First-principles data

Crystal  Case  Method  Remark  Harmonic normal-mode frequency [cm⁻¹]  Harmonic vibrational frequency upon H-to-D isotopic substitution [cm⁻¹]
Si (001) (2×1 phase, H-capped elsewhere)  band of the scissor of SiH2 bonded to Cl and Ge (one mode per cell) at the reacting site after the step SiH2Cl2(g) → SiH2Cl* + Cl* (at neighbouring atoms of two dimers in one row (bare Ge and bare Ge)), A$_{cell}$ = 2.4 nm²  r2SCAN+rVV10  the product may have lower forms  921  666